Calculated properties

compound & space group & case & theory & electron affinity χ [eV] \\
\hline
KLi₂SbSe₄(100) surface & I4̄2m, #121 & 3.5 Å film & r2SCAN & 3.77 \\
CrKNa₂O₄(100) surface & I4̄2m, #121 & 8.6 Å film & r2SCAN & 3.78 \\
Ga₂In₃P₂Sb₃(112̄0) surface & R3m, #160 & 4.3 Å film & HSE06 & 3.52 \\
Tl3SeF & P21/m & (100) surface, 15.2 Å film & HSE06 & 2.82 \\
CdHg₃MgTe₅(010) surface & Imm2, #44 & 6.9 Å film & PBEsol & 4.07 \\
Cu₂O₄ScY(112̄0) surface & P3̄m1, #164 & 8.4 Å film & r2SCAN & 1.57 \\
Cd₃S₂Te(101̄0) surface & P6₃mc, #186 & 7.4 Å film & r2SCAN & 4.09 \\
In₂S(101̄0) surface & P31m, #157 & 11.4 Å film & HSE06 & 4.01 \\